compound	symmetry	observed	method	remark	calculated VBM–CBM gap [eV]
orthorhombic Co5GaB2	Immm, orthorhombic	-	DFT-r2SCAN	-	0.00
hexagonal CoV4S8	P6_3/mmc, hexagonal	-	DFT-HSE06	-	0.73
KCuMoCl6	C2/c	-	DFT-HSE06	-	1.62
monoclinic ZnCrF5	P2_1/c, monoclinic	-	r²SCAN+U	-	3.18
monoclinic K2LaCeO4	P2/m, monoclinic	-	DFT-HSE06	-	2.79
triclinic KTlS4	P1, triclinic	-	DFT-HSE06	-	1.18
monoclinic Ac3Os2O10	C2/m, monoclinic	-	DFT-HSE06	-	1.00
monoclinic K(H2SeO3)(HSeO3)	P2_1/c, monoclinic	K(H2SeO3)(HSeO3) (Pbcn): optical gap = 4.9 eV (single crystal, 298 K, approximate value, optical absorption edge)	DFT-HSE06	-	5.95
tetragonal MgRuSn	P4/nmm, tetragonal	-	DFT-HSE06	-	0.00
monoclinic TiPd8In2	C2/m, monoclinic	-	DFT-r2SCAN	-	0.00
YNi3Co4O12	Im-3	-	DFT-HSE06	-	2.35
orthorhombic BaPmAgTe3	Cmcm, orthorhombic	-	r²SCAN+rVV10	4f levels left out	0.97
BaGa(BO3)F2	P63/m	-	GW (G₀W₀@r²SCAN)	-	8.61
tetragonal Zn3CoFe8O16	P-4m2, tetragonal	-	DFT-HSE06	-	2.07
rhombohedral GaGeSb	R-3m, rhombohedral	-	DFT-HSE06	-	0.00
tetragonal Ba8AuAs5	I-4, tetragonal	-	r²SCAN+rVV10	-	1.07
trigonal CsNp(AsO4)2	P-3, trigonal	-	DFT-r2SCAN	-	1.17
monoclinic CaLa2RhO6	P2_1/c, monoclinic	-	DFT-r2SCAN	-	0.20
orthorhombic Hf2Zr3Cu3	Immm, orthorhombic	-	DFT-r2SCAN	-	0.00
LiCdInF6	P42nm	-	DFT-HSE06	-	6.10
cubic Y6Zn23	Fm-3m, cubic	-	DFT-r2SCAN	-	0.00
rhombohedral K4CePr3S8	R-3m, rhombohedral	-	r²SCAN+rVV10	4f levels left out	0.69
K4Mg2PbSn	Amm2	-	DFT-HSE06	-	0.24
monoclinic C2H6Zn	P2_1/c, monoclinic	-	DFT-HSE06	-	5.46